Simulation summary

r2SCAN meta-GGA gives ZrCu2Ga2 (I4/mmm) an interband ε_2 at 0.5 eV of 54, an interband ε_2 at 0.75 eV of 31, an interband ε_2 at 1 eV of 24, an interband ε_2 at 1.25 eV of 16, an interband ε_2 at 1.5 eV of 14 and an interband ε_2 at 2 eV of 14.
r2SCAN meta-GGA predicts that LaMg4Co (Pmma) has an interband ε_2 at 0.5 eV of 71, an interband ε_2 at 0.75 eV of 49, an interband ε_2 at 1 eV of 35, an interband ε_2 at 1.25 eV of 29, an interband ε_2 at 1.5 eV of 25 and an interband ε_2 at 2 eV of 20.
r2SCAN meta-GGA gives CaGa4Ni6 (P-6m2) an interband ε_2 at 3 eV of 9.3 and an interband ε_2 at 5 eV of 6.9.
r2SCAN meta-GGA gives LaYIr2B2N2 (P4mm) an interband ε_2 at 0.5 eV of 22, an interband ε_2 at 0.75 eV of 25, an interband ε_2 at 1 eV of 22, an interband ε_2 at 1.25 eV of 11, an interband ε_2 at 1.5 eV of 9.8 and an interband ε_2 at 2 eV of 9.5.
r2SCAN meta-GGA gives Ba2In5Pd4 (Fmmm) an interband ε_2 at 0.5 eV of 95, an interband ε_2 at 0.75 eV of 52, an interband ε_2 at 1 eV of 30, an interband ε_2 at 1.25 eV of 22, an interband ε_2 at 1.5 eV of 17 and an interband ε_2 at 2 eV of 8.6.
r2SCAN meta-GGA predicts that Fe4NbV (F-43m) has an interband ε_2 at 0.5 eV of 87, an interband ε_2 at 0.75 eV of 61, an interband ε_2 at 1 eV of 39, an interband ε_2 at 1.25 eV of 41, an interband ε_2 at 1.5 eV of 41 and an interband ε_2 at 2 eV of 27.
r2SCAN meta-GGA gives ordered Ba0.5Ca0.5GaSi (P63/mmc) an interband ε_2 at 0.5 eV of 14, an interband ε_2 at 0.75 eV of 17, an interband ε_2 at 1 eV of 7.3, an interband ε_2 at 1.25 eV of 6.4, an interband ε_2 at 1.5 eV of 5.3 and an interband ε_2 at 2 eV of 11.
r2SCAN meta-GGA predicts that Hf3Pd12Y (P4/mmm) has an interband ε_2 at 3 eV of 24 and an interband ε_2 at 5 eV of 9.0.
r2SCAN meta-GGA predicts that MoTaVW (F-43m) has an interband ε_2 at 0.5 eV of 50, an interband ε_2 at 0.75 eV of 27, an interband ε_2 at 1 eV of 22, an interband ε_2 at 1.25 eV of 26, an interband ε_2 at 1.5 eV of 28 and an interband ε_2 at 2 eV of 27.
r2SCAN meta-GGA gives NiO3PScSr2 (P4/nmm) an interband ε_2 at 3 eV of 2.1 and an interband ε_2 at 5 eV of 2.4.
r2SCAN meta-GGA predicts that AgAuTiZn (F-43m) has an interband ε_2 at 0.5 eV of 17, an interband ε_2 at 0.75 eV of 48, an interband ε_2 at 1 eV of 46, an interband ε_2 at 1.25 eV of 26, an interband ε_2 at 1.5 eV of 16 and an interband ε_2 at 2 eV of 11.
r2SCAN meta-GGA predicts that Ca2PdAu3 (Pmm2) has an interband ε_2 at 0.5 eV of 28, an interband ε_2 at 0.75 eV of 13, an interband ε_2 at 1 eV of 12, an interband ε_2 at 1.25 eV of 13, an interband ε_2 at 1.5 eV of 14 and an interband ε_2 at 2 eV of 7.0.
r2SCAN meta-GGA predicts that CuPdTi (I4mm) has an interband ε_2 at 3 eV of 23 and an interband ε_2 at 5 eV of 9.2.
r2SCAN meta-GGA gives PtCu2 (C2/m) an interband ε_2 at 3 eV of 11 and an interband ε_2 at 5 eV of 5.2.
r2SCAN meta-GGA predicts that AlBaO8V2 (P-3m1) has an interband ε_2 at 3 eV of 0.30 and an interband ε_2 at 5 eV of 3.0.
r2SCAN meta-GGA predicts that CaMg4Ga2 (P42/mnm) has an interband ε_2 at 0.5 eV of 91, an interband ε_2 at 0.75 eV of 70, an interband ε_2 at 1 eV of 37, an interband ε_2 at 1.25 eV of 41, an interband ε_2 at 1.5 eV of 41 and an interband ε_2 at 2 eV of 24.
r2SCAN meta-GGA gives CaAu8 (I4/mmm) an interband ε_2 at 3 eV of 6.7 and an interband ε_2 at 5 eV of 5.5.
r2SCAN meta-GGA gives Mo2Ru5SiB2 (P4/mbm) an interband ε_2 at 0.5 eV of 25, an interband ε_2 at 0.75 eV of 19, an interband ε_2 at 1 eV of 28, an interband ε_2 at 1.25 eV of 36, an interband ε_2 at 1.5 eV of 31 and an interband ε_2 at 2 eV of 30.
r2SCAN+rVV10 gives As3GeLa8Te4 (R-3m) an interband ε_2 at 0.5 eV of 2.1, an interband ε_2 at 0.75 eV of 2.5, an interband ε_2 at 1 eV of 1.7, an interband ε_2 at 1.25 eV of 1.7, an interband ε_2 at 1.5 eV of 4.2 and an interband ε_2 at 2 eV of 3.5.
r2SCAN meta-GGA predicts that Al5Cu6Mg2 (Pm-3) has an interband ε_2 at 0.5 eV of 87, an interband ε_2 at 0.75 eV of 58, an interband ε_2 at 1 eV of 47, an interband ε_2 at 1.25 eV of 38, an interband ε_2 at 1.5 eV of 28 and an interband ε_2 at 2 eV of 28.
r2SCAN meta-GGA gives GaIrMg2Sr (P4/mmm) an interband ε_2 at 0.5 eV of 1.6, an interband ε_2 at 0.75 eV of 4.7, an interband ε_2 at 1 eV of 7.4, an interband ε_2 at 1.25 eV of 6.5, an interband ε_2 at 1.5 eV of 9.5 and an interband ε_2 at 2 eV of 9.5.
r2SCAN meta-GGA gives Ga2Pd3Sr (P6/mmm) an interband ε_2 at 0.5 eV of 42, an interband ε_2 at 0.75 eV of 30, an interband ε_2 at 1 eV of 29, an interband ε_2 at 1.25 eV of 31, an interband ε_2 at 1.5 eV of 25 and an interband ε_2 at 2 eV of 15.
r2SCAN meta-GGA gives Mo2Nb3Ta2 (R-3m) an interband ε_2 at 0.5 eV of 87, an interband ε_2 at 0.75 eV of 59, an interband ε_2 at 1 eV of 32, an interband ε_2 at 1.25 eV of 25, an interband ε_2 at 1.5 eV of 23 and an interband ε_2 at 2 eV of 24.
r2SCAN meta-GGA gives Al2Ga5Zn2 (P-1) an interband ε_2 at 0.5 eV of 182, an interband ε_2 at 0.75 eV of 118, an interband ε_2 at 1 eV of 82, an interband ε_2 at 1.25 eV of 61, an interband ε_2 at 1.5 eV of 49 and an interband ε_2 at 2 eV of 33.
r2SCAN meta-GGA predicts that Cu6IrZn10 (P-31m) has an interband ε_2 at 3 eV of 13 and an interband ε_2 at 5 eV of 6.0.
r2SCAN meta-GGA gives InPd2Zr3 (P4/mmm) an interband ε_2 at 3 eV of 11 and an interband ε_2 at 5 eV of 11.
r2SCAN meta-GGA predicts that CuSSe2Y4 (P2/m) has an interband ε_2 at 0.5 eV of 37, an interband ε_2 at 0.75 eV of 30, an interband ε_2 at 1 eV of 24, an interband ε_2 at 1.25 eV of 15, an interband ε_2 at 1.5 eV of 12 and an interband ε_2 at 2 eV of 6.9.
r2SCAN meta-GGA predicts that ScAu2Zn4 (P42/mnm) has an interband ε_2 at 0.5 eV of 96, an interband ε_2 at 0.75 eV of 54, an interband ε_2 at 1 eV of 42, an interband ε_2 at 1.25 eV of 29, an interband ε_2 at 1.5 eV of 25 and an interband ε_2 at 2 eV of 19.
r2SCAN meta-GGA gives Mo2CoNi (Pmmm) an interband ε_2 at 0.5 eV of 103, an interband ε_2 at 0.75 eV of 64, an interband ε_2 at 1 eV of 53, an interband ε_2 at 1.25 eV of 51, an interband ε_2 at 1.5 eV of 43 and an interband ε_2 at 2 eV of 31.
r2SCAN meta-GGA predicts that IrTa4W3 (Pmmm) has an interband ε_2 at 3 eV of 16 and an interband ε_2 at 5 eV of 17.
r2SCAN meta-GGA gives La2Ni2In3 (C2/m) an interband ε_2 at 0.5 eV of 81, an interband ε_2 at 0.75 eV of 47, an interband ε_2 at 1 eV of 34, an interband ε_2 at 1.25 eV of 29, an interband ε_2 at 1.5 eV of 24 and an interband ε_2 at 2 eV of 21.
r2SCAN meta-GGA predicts that Mg3Ni2 (R-3) has an interband ε_2 at 3 eV of 14 and an interband ε_2 at 5 eV of 2.9.